Simulation summary

crystal  case  functional  remark  reaction threshold energy from thermochemistry at 0 K [eV]
ion-pair production in the gas phase (e + CF3CHFCHF2 → CHF2CFCF3⁺ + H⁻ + e)  parent molecule: 1,1,1,2,3,3-hexafluoropropane  ωB97M-V//ωB97X-D3(BJ)  not checked against measurements  13.17
electron-impact cracking of Bi(OH)2 gas to Bi(OH)⁺ + OH + 2e⁻  -  r²SCAN-D4//ωB97X-D3(BJ)  not checked against measurements  10.57